Calculated properties

When SnW₃S₄Se₄ (Pm, No. 6) is calculated with r2SCAN+D3(BJ), the density of states within about 0.4 eV of the Fermi level is 0.206 states/eV per atom. When P_As in ScBa₂AsO₆ (Fm-3m, No. 225) (1/4 substitution) is calculated with r2SCAN+rVV10, the calculated widest gap near the Fermi level is 3.311 eV and the calculated gap between filled and empty levels is 3.311 eV. We ran MACE-MPA-0 (machine-learned potential) on a (0 0 1) slab of epsilon-FeSi-type nickel monosilicide (film 6.7 angstroms in thickness) and found that its surface energy is 1.25 J/m². When a (0001) thin film of AlCuMg₂ (film thickness ~13 Å, plane indexed on the ordered lattice, Cd replacing the outermost Mg atoms) is calculated with vdW-DF3-opt2, the density of states within about 0.2 eV of the Fermi level is 0.383 states/eV per atom.